First-principles data

formula  symmetry  case  functional  remark  result
In2ScBN4  R3m  -  PET-OMAD-S (machine-learned potential)  -  formation energy per atom -0.3 eV/atom
TiWS3Se  R3m  -  r2SCAN+D3(BJ)  -  DOS within ~0.2 eV of E_F 0.354 states/eV per atom; arithmetic mean of the Voigt and Reuss shear moduli 32.68 GPa; VRH-averaged elastic modulus E 81.46 GPa; single-crystal elastic constant C11 194.9 GPa; single-crystal elastic constant C12 57.15 GPa; single-crystal elastic constant C13 11.67 GPa
SrTaO₂  C2/m, No. 12  -  GGA-PBEsol  doubtful: it relaxed to a cell whose proportions differ from the given one's by over 8%  formation energy per atom -1.9 eV/atom
Al2Te3  I41md  +2.4% uniaxial strain along [110]  GGA-PBEsol  -  strain-induced change in total energy 0.674 meV per atom; applied uniaxial stress (σ > 0 for tension) 0.298 GPa
Zr3Co2Cu  P4/mmm  -0.5% biaxial strain in the (001) plane  MACE-MPA-0 (machine-learned potential)  -  volume per atom 17 Å3/atom
TaMoRu3Co3  P-4m2  -  GGA-PBEsol  -  DOS within ~0.2 eV of E_F 0.929 states/eV per atom
L10 CoPt  P4/mmm, No. 123  -  PBEsol+DMFT  -  maximum long-time d-shell magnetic moment in the paramagnetic phase 1.406 μB; largest instantaneous d-shell moment m_inst 1.849 μB; quasiparticle mass renormalization 3.268
Co3Pd  P-6m2  spins ferromagnetic  GGA-PBEsol  -  net spin moment 1.4 μB per atom
WRu  Pm-3m  on the lattice of TiRu  HISS  -  DOS within ~0.2 eV of E_F 0.680 states/eV per atom; spin polarisation of the electronic states near the Fermi level 45.14 %; single-crystal elastic constant C11 274.8 GPa; single-crystal elastic constant C12 437.4 GPa; single-crystal elastic constant C44 148.5 GPa; maximum local spin moment 0.997 μB
TaMoS₂Se₂  -  2D sheet, +4% uniaxial strain along the shortest lattice vector  GGA-PBEsol  -  DOS within ~0.2 eV of E_F 0.524 states/eV per atom; strain-induced change in total energy 15.72 meV per atom; uniaxial membrane stress (negative in compression) 3.831 N/m
CsRbH₂Cl₄  I422, No. 97  external pressure of 1 GPa  DFT-LDA  doubtful  harmonic mean of the directional hole effective masses 1.307 m₀
CeRhIn  P-62m  -  r²SCAN  -  DOS within ~0.2 eV of E_F 1.322 states/eV per atom